First-principles data

| Formula | Symmetry | System | Functional | Remark | Result |
|---|---|---|---|---|---|
| cubic SrNiSi (110) | P2<sub>1</sub>3 | 8.8 Å film | LDA | - | calculated band gap 0.00 eV |
| monoclinic GdS<sub>2</sub> (001) | P2<sub>1</sub>/c | 11.6 Å film | r²SCAN | - | electron affinity χ 3.94 eV |
| monoclinic Pb<sub>7</sub>S<sub>5</sub>Se<sub>2</sub> | C2/m | substitutional Sn impurity at the Pb site (site 4 of 4), 1 in 21 | HLE16 | - | calculated largest spacing between adjacent energy levels near the Fermi level 1.511 eV; calculated highest occupied to lowest unoccupied eigenvalue gap 1.511 eV |
| monoclinic NiSe<sub>2</sub>O<sub>5</sub> | C2/c | neutral missing O atom (site 2 of 3), 32-atom cell | r²SCAN | - | total spin magnetic moment of the cell 0.000 μB; highest spin moment of any atom 1.700 μB |
| rhombohedral Ca<sub>2</sub>Mg<sub>2</sub>Cu (11-20) | R-3m | 5.2 Å film | HISS | - | average DOS within approximately ±0.2 eV of the Fermi level 0.564 states/eV per atom |
| monoclinic CsAg<sub>3</sub>Se<sub>2</sub> (100) | C2/m | 7.6 Å film | GGA-PBEsol | - | γ<sub>surf</sub> 0.42 J/m² |
| half-Heusler HoAuPb | - | - | HSE | - | average DOS within approximately ±0.2 eV of the Fermi level 1.734 states/eV per atom; spin polarization near the Fermi level -76.43 %; highest spin moment of any atom 3.366 μB |
| A15 Ta<sub>3</sub>Pt | - | neutral missing Ta atom, 32-atom cell | r²SCAN | - | mean outward displacement of first-shell atoms from the defect site -0.029 Å; max. displacement of host atoms 0.143 Å |
| tetragonal BaAgSF (100) | P4/nmm | 4.2 Å film | HSE | - | electron affinity χ 2.57 eV |
| CdZn3S3Te | P3m1 | neutral Zn vacancy (site 3 of 6), 48-atom cell | GGA-PBEsol | doubtful | total spin magnetic moment of the cell 0.187 μB; highest spin moment of any atom 0.036 μB |
| cubic Pd<sub>2</sub>AgSb (110) | Fm-3m | 9.1 Å film | mBEEF | doubtful | average DOS within approximately ±0.2 eV of the Fermi level 0.463 states/eV per atom |
| orthorhombic PbSnS<sub>2</sub> (010) | Pmmn | 8.8 Å film | HSE | - | valence band maximum below the vacuum level 4.19 eV |
| CrMn2Co | Fm-3m | Zn substituting for Co, 1 in 8 | GGA-PBEsol | doubtful | average DOS within approximately ±0.4 eV of the Fermi level 0.641 states/eV per atom; spin polarization near the Fermi level 16.36 %; total spin magnetic moment of the cell 36.25 μB; highest spin moment of any atom 2.358 μB |
| orthorhombic PtPd<sub>2</sub>Cu (001) | Cmcm | 7.6 Å film | r2SCAN+rVV10 | doubtful: it includes the strain energy of another functional's geometry | γ<sub>surf</sub> 2.14 J/m² |
| PtNi2Al3 | P4/mmm | Pb substituting for Al (14-fold site), 1 in 12 | r²SCAN | - | average DOS within approximately ±0.4 eV of the Fermi level 0.383 states/eV per atom |
| monoclinic Pb<sub>3</sub>SnS<sub>4</sub> (010) | P2<sub>1</sub>/m | 4.1 Å film | HSE | - | valence band maximum below the vacuum level 5.21 eV |
| tetragonal Ti<sub>2</sub>MnIr<sub>2</sub>NiAl<sub>2</sub> | P-4m2 | substitutional Au impurity at the Ir site (site 1 of 2), 1 in 8 | r²SCAN | - | average DOS within approximately ±0.4 eV of the Fermi level 0.365 states/eV per atom |
| tetragonal YNbSi (100) | P4/nmm | 5.9 Å film | r2SCAN+D3(BJ) | - | average DOS within approximately ±0.2 eV of the Fermi level 1.134 states/eV per atom |
| valentinite (Sb<sub>2</sub>O<sub>3</sub>) | - | (001)-oriented surface, 5.4 Å film | HSE06@PBE | - | valence band maximum below the vacuum level 6.46 eV |
| hexagonal CrRu<sub>3</sub> (0001) | P6<sub>3</sub>/mmc | 8.4 Å film | GGA-PBEsol | - | average DOS within approximately ±0.2 eV of the Fermi level 1.091 states/eV per atom |
| Pd<sub>4</sub>Cu<sub>3</sub>Ga<sub>2</sub> | - | (10-10)-oriented slab, about 7 Å thick (on the ordered crystal's own axes), with Zn for the outermost Cu | r²SCAN | - | calculated band gap 0.00 eV |
| tetragonal Sc<sub>3</sub>Ru<sub>2</sub>Cu (110) | P4/mmm | 6.8 Å film | HSE | doubtful | average DOS within approximately ±0.2 eV of the Fermi level 0.602 states/eV per atom |
| Y2ScH3I6 | Cm | - | r2SCAN+D3(BJ) | - | cell volume per atom 25.7 Å3/atom |
| CaSn2Se3 | C2/m | (010) surface, 6.3 Å film | HISS | - | calculated band gap 0.00 eV |